{"compound": "Al4Te4BrClI2", "space_group": "P1", "method": "r2SCAN+D3(BJ)", "remark": "without LO-TO splitting", "highest phonon wavenumber at q = 0 (without LO–TO splitting) [cm^-1]": 517}
{"compound": "PbMgCs2Se4", "space_group": "I-42m", "method": "PET-OMAD-S (machine-learned potential)", "bulk modulus [GPa]": 19}
{"compound": "La2AsSe", "space_group": "P4/mmm", "method": "SevenNet-0 (machine-learned potential)", "stiffness matrix element C44 [GPa]": 13.97, "Poisson's ratio (Hill)": 0.342, "longitudinal wave velocity of the polycrystalline aggregate [km s⁻¹]": 4.049, "transverse sound velocity v_t of the polycrystalline aggregate [km s⁻¹]": 1.983, "Debye temperature derived from elastic moduli [K]": 216.3}
{"compound": "ordered Ga0.75Al0.25Sb0.75As0.25", "space_group": "Cm", "method": "LDA", "E_form [eV per atom]": -0.19}